Calculated properties

We ran DFT (r2SCAN) on LuNiSi3 in Cmmm and found that its ε_1 at 633 nm is 8.2 and its Im(ε) at 633 nm is 20.
We ran r2SCAN+rVV10 on La3Sb5Sc in P6_3/mcm and found that its ε_1 at 633 nm is 6.6 and its Im(ε) at 633 nm is 18.
We ran DFT (r2SCAN) on CaTl3 in Pm-3m and found that its ε_1 at 633 nm is -23 and its Im(ε) at 633 nm is 7.3.
When Au2Mg in Cmcm is calculated with DFT (r2SCAN), the ε_1 at 633 nm is -19 and the Im(ε) at 633 nm is 7.9.
When CoGa2LaRu in I-4m2 is calculated with DFT (r2SCAN), the ε_1 at 633 nm is -2.5 and the Im(ε) at 633 nm is 17.
When Nb2C (niobium subcarbide) in Pbcn is calculated with DFT (r2SCAN), the ε_1 at 633 nm is 4.1 and the Im(ε) at 633 nm is 21.
When Ba2GaPt2 in C2/c is calculated with DFT (r2SCAN), the ε_1 at 633 nm is -2.7 and the Im(ε) at 633 nm is 17.
We ran DFT (r2SCAN) on BaPdAl9 in P63/mmc and found that its ε_1 at 633 nm is -12 and its Im(ε) at 633 nm is 35.
When Ba2MgSn3 in Cm is calculated with DFT (r2SCAN), the ε_1 at 633 nm is 8.3 and the Im(ε) at 633 nm is 16.
We ran DFT (r2SCAN) on AgLa2Rh4Sn3 in P-4m2 and found that its ε_1 at 633 nm is -1.0 and its Im(ε) at 633 nm is 19.
We ran DFT (r2SCAN) on YV2Si2 in I4/mmm and found that its ε_1 at 633 nm is 0.88 and its Im(ε) at 633 nm is 22.
We ran DFT (r2SCAN) on SrRh6GeSb3 in P-6m2 and found that its ε_1 at 633 nm is 4.4 and its Im(ε) at 633 nm is 20.
We ran DFT (r2SCAN) on B2CaPt7Sr2 in R-3m and found that its ε_1 at 633 nm is -8.2 and its Im(ε) at 633 nm is 16.
We ran r2SCAN+rVV10 on BaCuSe2 in P4/nmm and found that its ε_1 at 633 nm is 2.1 and its Im(ε) at 633 nm is 2.0.
We ran DFT (r2SCAN) on AuGa3Mg4 in P4/mmm and found that its ε_1 at 633 nm is -28 and its Im(ε) at 633 nm is 5.8.
When TaAu2Zn in P4/mmm is calculated with DFT (r2SCAN), the ε_1 at 633 nm is -6.2 and the Im(ε) at 633 nm is 9.2.
We ran DFT (r2SCAN) on Mg2Pt4Zn3 in C2/m and found that its ε_1 at 633 nm is -6.9 and its Im(ε) at 633 nm is 17.
We ran DFT (r2SCAN) on ordered Hf0.8Zr0.2Rh in P4/mmm and found that its ε_1 at 633 nm is -4.8 and its Im(ε) at 633 nm is 9.8.
When La8PtZn2 in C2/m is calculated with DFT (r2SCAN), the ε_1 at 633 nm is -12 and the Im(ε) at 633 nm is 24.
When FeRh2Zn in P4/mmm is calculated with DFT (r2SCAN), the ε_1 at 633 nm is -3.3 and the Im(ε) at 633 nm is 33.
When Ge2NaPt5 in Immm is calculated with DFT (r2SCAN), the ε_1 at 633 nm is -2.5 and the Im(ε) at 633 nm is 23.
When LaTe3Y2 in P-3m1 is calculated with r2SCAN+rVV10, the ε_1 at 633 nm is -1.7 and the Im(ε) at 633 nm is 3.3.
We ran r2SCAN+rVV10 on Sr3Y3MgSe8 in R-3m and found that its ε_1 at 633 nm is 4.7 and its Im(ε) at 633 nm is 0.24.
We ran DFT (r2SCAN) on AuNi3Sb4Sr2 in P-4m2 and found that its ε_1 at 633 nm is -0.75 and its Im(ε) at 633 nm is 8.5.
When ErRh3B2 in P6/mmm is calculated with DFT (r2SCAN), the ε_1 at 633 nm is -1.9 and the Im(ε) at 633 nm is 16.
When Ag4Si4Y3 in Immm is calculated with DFT (r2SCAN), the ε_1 at 633 nm is 7.9 and the Im(ε) at 633 nm is 19.
When Sr2MgPt4Zn3 in P-4m2 is calculated with DFT (r2SCAN), the ε_1 at 633 nm is -6.1 and the Im(ε) at 633 nm is 17.
When PdPt4Ta in C2/m is calculated with DFT (r2SCAN), the ε_1 at 633 nm is 6.0 and the Im(ε) at 633 nm is 32.
When GdHg in Pm-3m is calculated with DFT (r2SCAN), the ε_1 at 633 nm is -5.5 and the Im(ε) at 633 nm is 15.
When Mo15V in Cmmm is calculated with DFT (r2SCAN), the ε_1 at 633 nm is 0.18 and the Im(ε) at 633 nm is 31.
We ran DFT (r2SCAN) on ordered Fe3Ge0.5Si0.5 in P4/mmm and found that its ε_1 at 633 nm is -6.6 and its Im(ε) at 633 nm is 26.
We ran DFT (r2SCAN) on Co6Ge4ScSi2 in P6/mmm and found that its ε_1 at 633 nm is 4.3 and its Im(ε) at 633 nm is 9.3.